DFT results

| Formula | Space group | Case | Method | Remark | Result |
|---|---|---|---|---|---|
| AgAlSnSe4 | Imma | Sb substituting for Se (next to 1 Ag, 2 Al and 1 Sn), 1 in 16 | r2SCAN | - | a 7.733 angstrom; b-axis lattice constant 8.004 angstrom; c 11.10 angstrom; mean dopant–neighbour distance over the 4 closest atoms 2.787 angstrom; ΔV/V (per-atom volumes) 1.722 % |
| BaMg<sub>2</sub>Zn<sub>2</sub>Ge<sub>2</sub> | No. 166 | (11-20) face, 4.5 Å thick film | r2SCAN | - | ⟨d<sub>NN</sub>⟩ 2.725 angstrom; z<sub>max</sub> − z<sub>min</sub> of the slab's atomic positions 2.674 angstrom; smallest interatomic separation 2.551 angstrom |
| In<sub>3</sub>Ga<sub>3</sub>S<sub>2</sub>Se<sub>4</sub> | No. 156 | neutral In on the Ga site (site 1 of 3), 36-atom simulation cell | r2SCAN+D3(BJ) | - | calculated largest E<sub>g</sub> near the Fermi energy 0.967 eV; calculated energy gap between occupied and unoccupied states 0.967 eV |
| CrFeCoGa | No. 216 | (1 1 0) face, 6.0 Å thick film | MACE-MPA-0 (machine-learned potential) | - | surface energy σ 1.90 J m-2 |
| FeB<sub>4</sub> | No. 194 | Al on the B site (7-fold site), on 1 of 32 sublattice sites | PBEsol | doubtful | total magnetic moment per cell 3.643 μ_B; largest local spin magnetic moment μ<sub>spin</sub> 0.959 μ_B |
| TaNi2Al3 | P4/mmm | - | HSEsol | - | average volume per atom 13.0 Å³ per atom |
| CuAl<sub>2</sub>O<sub>4</sub> | No. 141 | Na on the Al site, on 1 of 8 sublattice sites | PBEsol | - | energy of substitution 6.47 eV |
| Ge<sub>8</sub>SiC | No. 44 | As on the Si site, on 1 of 5 sublattice sites | r2SCAN+rVV10 | doubtful: it includes the strain energy of another functional's geometry | energy of substitution 0.32 eV |
| Y<sub>2</sub>C electride | - | - | PBEsol | doubtful: the average over energy may be far from the value at the Fermi level itself, and can even change the other way | density of electronic states g(E) within roughly 0.2 eV on either side of the Fermi level 0.930 states/eV per atom |
| BaSr3SnS5 | Cm | - | LDA | - | harmonic mean of the directional hole effective masses 0.363 m0 |
| MgTiCu<sub>4</sub> | No. 216 | Zr on the Ti site, on 1 of 4 sublattice sites | r2SCAN | - | energy of substitution -0.53 eV |
| ZrTiPd | No. 107 | - | PBEsol | - | Debye temperature from elastic wave velocities 326.6 K |
| Sc<sub>3</sub>Ni<sub>2</sub>In<sub>4</sub> | No. 174 | Cd on the In site (11-fold site), on 1 of 12 sublattice sites | r2SCAN | - | energy of substitution 0.24 eV |
| SnGe5C2 | Cm | Si substituting for C (next to 2 Ge and 2 Sn), 1 in 8 | r2SCAN | - | energy of substitution -0.61 eV |
| La<sub>4</sub>Ag<sub>3</sub>Sn | No. 139 | In on the Sn site, on 1 of 4 sublattice sites | r2SCAN+SOC | - | density of electronic states g(E) within roughly 0.4 eV on either side of the Fermi level 0.978 states/eV per atom |
| Pd<sub>4</sub>Au<sub>3</sub>Sn<sub>2</sub> | No. 12 | (0 1 0) face, 4.1 Å thick film | HISS | - | WF 4.89 eV |
| Ca<sub>2</sub>TaPt<sub>3</sub>Ge<sub>4</sub> | No. 115 | - | r2SCAN | - | density of electronic states g(E) within roughly 0.4 eV on either side of the Fermi level 0.380 states/eV per atom |
| Na<sub>2</sub>BaSiSe<sub>4</sub> | No. 121 | (1 0 0) face, 11.1 Å thick film | r2SCAN | - | IP 5.92 eV |
| MgNiSi | No. 62 | (0 1 0) face, 9.9 Å thick film | r2SCAN | - | density of electronic states g(E) within roughly 0.2 eV on either side of the Fermi level 0.400 states/eV per atom |
| Nb4SeS11 | Pm | - | vdW-DF-C09 | doubtful: it includes the strain energy of another functional's geometry | E<sub>f</sub> -1.21 eV/atom |
| Ca2Ir2GeSi | P4mm | neutral H interstitial, 24-atom cell | HSE06 | - | density of electronic states g(E) within roughly 0.4 eV on either side of the Fermi level 0.345 states/eV per atom |
| Ti<sub>4</sub>SnC<sub>2</sub>P | No. 187 | (11-20) face, 7.9 Å thick film | r2SCAN | - | WF 3.97 eV |
| BaAlSiF | No. 129 | (1 0 0) face, 4.2 Å thick film | HISS | - | E<sub>vac</sub> − E<sub>CBM</sub> 2.83 eV |
| FeGa<sub>3</sub> | No. 136 | Cu on the Fe site, on 1 of 8 sublattice sites | r2SCAN | doubtful | a 6.218 angstrom; c 6.507 angstrom; mean dopant–neighbour distance over the 9 closest atoms 2.520 angstrom; ΔV/V (per-atom volumes) 1.254 % |